Calculated properties

crystal	symmetry	case	theory	remark	result	experiment
Na3As-type Na3Sb	-	-	PBE	-	density 2.662 g/cm³; mean distance to the nearest neighbour 3.136 Å; lattice constant a 5.367 Å; lattice constant c 9.540 Å; mean distance from the Sb site to its 11 nearest neighbours 3.323 Å	density 2.67 g/cm³ (hexagonal, calculated from crystal structure), a = 5.366 Å (Na3As type)
3C-Ag	-	-	PBE	-	density 10.04 g/cm³; mean distance to the nearest neighbour 2.933 Å; lattice constant a 4.147 Å; mean distance from the Ag site to its 12 nearest neighbours 2.933 Å	density 10.49 g/cm³ (cubic), a = 4.09 Å (fcc, 300 K, derived from recommended density)
hexagonal BP	P6_3/mmc, No. 194	-	rev-vdW-DF2	-	density 2.190 g/cm³; mean distance to the nearest neighbour 1.853 Å; lattice constant a 3.210 Å; lattice constant c 7.101 Å; mean distance from the P site to its 3 nearest neighbours 1.853 Å	BP (F-43m): density 2.9 g/cm³
orthorhombic AlLa2O7Ta	Cmmm, No. 65	-	r2SCAN	-	density 6.329 g/cm³; mean distance to the nearest neighbour 2.115 Å; lattice constant a 7.588 Å; lattice constant b 10.93 Å; lattice constant c 3.782 Å; mean distance from the Al site to its 8 nearest neighbours 2.467 Å	-
orthorhombic Ca3P4SrZn2	Amm2, No. 38	-	r2SCAN	-	density 2.849 g/cm³; mean distance to the nearest neighbour 2.478 Å; lattice constant a 5.985 Å; lattice constant b 5.987 Å; lattice constant c 15.05 Å; mean distance from the P site to its first shell of neighbours 2.185 Å	-
orthorhombic BaCaO6Zr2	Amm2, No. 38	-	PBE	-	density 5.158 g/cm³; mean distance to the nearest neighbour 2.159 Å; lattice constant a 4.158 Å; lattice constant b 8.250 Å; lattice constant c 8.556 Å; shortest distance from Zr to another atom 2.025 Å	-
rhombohedral FeNi	R-3m, No. 166	-	PBE	-	density 8.399 g/cm³; mean distance to the nearest neighbour 2.516 Å; lattice constant a 2.516 Å; lattice constant c 12.39 Å; shortest distance from Ni to another atom 2.516 Å	FeNi (tetrataenite, P4/mmm): density 8.28 g/cm³
cubic Al2CO	F-43m, No. 216	-	PBE+D3(BJ)	-	density 2.960 g/cm³; mean distance to the nearest neighbour 1.900 Å; lattice constant a 9.028 Å	Al2CO (wurtzite, P63mc): density 3.09 g/cm³ (X-ray density)
Zr2VN3	Immm	-	PBEsol	-	density 7.012 g/cm³; mean distance to the nearest neighbour 2.176 Å; lattice constant a 3.130 Å; lattice constant b 4.464 Å; lattice constant c 9.338 Å; mean distance from the V site to its 6 nearest neighbours 2.184 Å	-
rhombohedral AlGa2LuO6	R3, No. 146	-	PBEsol	-	density 7.175 g/cm³; mean distance to the nearest neighbour 1.932 Å; lattice constant a 5.081 Å; lattice constant c 13.58 Å; mean distance from the Lu site to its 6 nearest neighbours 2.203 Å	-
rhombohedral FeNiOS	R3m, No. 160	-	PBEsol	doubtful	density 6.229 g/cm³; mean distance to the nearest neighbour 2.153 Å; lattice constant a 3.025 Å; lattice constant c 16.41 Å; mean distance from the Ni site to its 3 nearest neighbours 2.189 Å	-
cuprite Cu2O	-	+2.4% biaxial strain in the (110) plane	PBE	-	density 5.912 g/cm³; mean distance to the nearest neighbour 1.870 Å; shortest distance from Cu to its first shell of neighbours 1.868 Å; longest distance from Cu to its first shell of neighbours 1.875 Å; strain normal to the (110) plane -4.165 %	unstrained Cu2O (cubic, Pn-3m): density 6 g/cm³ (298 K)
cubic Mo2NbW	Fm-3m, No. 225	-	PBE	-	density 11.90 g/cm³; mean distance to the nearest neighbour 2.769 Å; lattice constant a 6.395 Å; mean distance from the W site to its 8 nearest neighbours 2.769 Å	-
Mg4N	Pm-3m	-	PBE	-	density 2.150 g/cm³; mean distance to the nearest neighbour 2.389 Å; lattice constant a 4.412 Å; mean distance from the Mg site to its first shell of neighbours 2.815 Å	-
PSbO4	Cmmm	-	PBEsol	-	density 5.545 g/cm³; mean distance to the nearest neighbour 1.798 Å; lattice constant a 6.801 Å; lattice constant b 6.857 Å; lattice constant c 2.784 Å; mean distance from the Sb site to its 6 nearest neighbours 2.261 Å	PSbO4 (P21/m): density 4.45 g/cm³ (X-ray density)
trigonal BiGeS7Sb3	P3m1, No. 156	-	rVV10	-	density 4.864 g/cm³; mean distance to the nearest neighbour 2.751 Å; lattice constant a 3.982 Å; lattice constant c 21.66 Å; mean distance from the S site to its first shell of neighbours 2.828 Å	-
trigonal Ga2NP	P-3m1, No. 164	-	r2SCAN+rVV10	-	density 5.934 g/cm³; mean distance to the nearest neighbour 2.280 Å; lattice constant a 3.099 Å; lattice constant c 6.206 Å; mean distance from the Ga site to its 3 nearest neighbours 2.181 Å	-
trigonal O8SnTi3	P3m1, No. 156	-	LDA	-	density 2.171 g/cm³; mean distance to the nearest neighbour 1.797 Å; lattice constant a 5.955 Å; lattice constant c 9.721 Å; mean distance from the Ti site to its 4 nearest neighbours 1.795 Å	-
hexagonal AlC4SiW6	P-6m2, No. 187	-	PBEsol	-	density 13.80 g/cm³; mean distance to the nearest neighbour 2.220 Å; lattice constant a 3.057 Å; lattice constant c 17.93 Å; mean distance from the W site to its first shell of neighbours 2.146 Å	-
rhombohedral Ge4S7Se	R3m, No. 160	-	PBE	-	density 3.979 g/cm³; mean distance to the nearest neighbour 2.447 Å; lattice constant a 7.081 Å; lattice constant c 17.12 Å; mean distance from the Ge site to its 6 nearest neighbours 2.459 Å	-
hexagonal Cs2N2OZn3	P6/mmm, No. 191	-	PBE	-	density 3.439 g/cm³; mean distance to the nearest neighbour 2.481 Å; lattice constant a 6.261 Å; lattice constant c 7.196 Å; mean distance from the O site to its 6 nearest neighbours 3.615 Å	-
InTe	Pnnm	-	PBE	-	density 5.980 g/cm³; mean distance to the nearest neighbour 2.895 Å; lattice constant a 5.063 Å; lattice constant b 11.81 Å; lattice constant c 4.502 Å; mean distance from the Te site to its 3 nearest neighbours 2.924 Å	InTe (I4/mcm): density 6.29 g/cm³ (298 K)
monoclinic Al2GeO7Si	Cm, No. 8	-	PBEsol	-	density 3.832 g/cm³; mean distance to the nearest neighbour 1.705 Å; lattice constant a 6.351 Å; lattice constant b 7.839 Å; lattice constant c 4.924 Å; β of the conventional cell 109.5 °	-
tetragonal C3MoSi3W2	I4mm, No. 107	-	r2SCAN	-	density 9.383 g/cm³; mean distance to the nearest neighbour 2.002 Å; lattice constant a 3.087 Å; lattice constant c 21.69 Å; mean distance from the C site to its 10 nearest neighbours 2.535 Å	-
tetragonal CaMnSb2	I4/mmm, No. 139	-	PBE	not the ground state	density 5.571 g/cm³; mean distance to the nearest neighbour 2.951 Å; lattice constant a 4.383 Å; lattice constant c 21.01 Å; mean distance from the Ca site to its 12 nearest neighbours 3.387 Å	CaMnSb2 (SrZnSb2 type, Pnma): density 5.43 g/cm³ (single crystal, X-ray density, X-ray diffraction)
hexagonal MoReS4	P-6m2, No. 187	-	PBE+D3(BJ)	-	density 6.680 g/cm³; mean distance to the nearest neighbour 2.399 Å; lattice constant a 3.140 Å; lattice constant c 11.95 Å; mean distance from the Mo site to its 6 nearest neighbours 2.399 Å	-
orthorhombic C4Nb3Ta	Imm2, No. 44	-	r2SCAN	-	density 9.096 g/cm³; mean distance to the nearest neighbour 2.265 Å; lattice constant a 3.055 Å; lattice constant b 11.46 Å; lattice constant c 5.297 Å; mean distance from the C site to its 6 nearest neighbours 2.273 Å	-
ZrHf3Si4	Pm	-	r2SCAN	-	density 8.984 g/cm³; mean distance to the nearest neighbour 2.581 Å	-
tetragonal AlN3Sc2	I4/mmm, No. 139	-	PBE	-	density 4.122 g/cm³; mean distance to the nearest neighbour 2.102 Å; lattice constant a 3.129 Å; lattice constant c 13.07 Å; mean distance from the Al site to its 6 nearest neighbours 2.169 Å	-
SrLu2SnO6	R32	-	PBE	-	density 7.418 g/cm³; mean distance to the nearest neighbour 2.091 Å; lattice constant a 5.845 Å; lattice constant c 14.81 Å; mean distance from the Lu site to its 6 nearest neighbours 2.222 Å	-
rhombohedral AlMg2NbS6	R3, No. 146	-	PBE	-	density 2.937 g/cm³; mean distance to the nearest neighbour 2.387 Å; lattice constant a 6.227 Å; lattice constant c 18.23 Å; mean distance from the Mg site to its first shell of neighbours 2.569 Å	-
rhombohedral Cd2SeTe	R-3m, No. 166	-	PBEsol	-	density 7.241 g/cm³; mean distance to the nearest neighbour 2.880 Å; lattice constant a 4.093 Å; lattice constant c 20.46 Å; mean distance from the Cd site to its 6 nearest neighbours 2.916 Å	-